DFT results

CdZn3Cu2Ru2 in Fmmm; HSE; calculated bandgap 0.00 eV
Al5PBi2Sb2 in R3m, +0.8% biaxial strain in the (0001) plane; HSE; calculated bandgap 0.39 eV
Cd2GeSe4 in I-42m, +2.4% (001) biaxial strain, out-of-plane dimension fixed; CAM-B3LYP+SOC; calculated bandgap 4.45 eV
V3Ti in Fm-3m; HSE; calculated bandgap 0.00 eV
Ru6Ge2Si in P-6; HSE; calculated bandgap 0.00 eV
Sc3InO in Pm-3m; HSE; calculated bandgap 0.00 eV
PdNiSi in P4/nmm; HSE; calculated bandgap 0.00 eV
Ca4N2ClI in R-3m; WC; calculated bandgap 2.21 eV
Cu3Ag2Mo3 in Amm2; HSE; calculated bandgap 0.00 eV
Mg4Ag3RbSb4 in I4mm; HSE; calculated bandgap 0.00 eV
Al3B3As4Sb2 in P3m1, +0.75% (0001) biaxial strain; GGA-PBEsol; calculated bandgap 0.00 eV
La2O2Te in I4/mmm; M06-HF; calculated bandgap 7.55 eV